Simulation summary

Within r2SCAN+rVV10, rock-salt cadmium selenide is found to have a theoretical band gap of 0.00 eV. Experimentally, CdSe (phase not stated) has a band gap of 1.74 eV (bulk, direct).

Within HSEsol, 2H-copper gallium oxide (#194) (+3% biaxial strain in the (0001) plane) is found to have a theoretical band gap of 1.95 eV. In experiments on unstrained CuGaO2 (delafossite), the optical gap is 3.6 eV (direct absorption edge).